{"formula": "pristine Cu₂O(111)", "case": "surface Cu atom (bonded to O, and to N of the adsorbate; 0.4 Å below the adsorbate-free surface's top heavy atom; one of 2 alike) beside intact adsorbed HfCp(NMe2)3, coverage 0.81 per nm²", "xc": "PBEsol ΔSCF on r²SCAN+rVV10 geometries", "remark": "its lab check passed, but had no case like this; another termination may be more stable; the surface is metastable, as it has a lower form; partly dissociated, with a bond stretched by over 18%; less sure for a transition metal in a compound", "Cu 2p3/2 CLS relative to the substrate component [eV]": 0.18}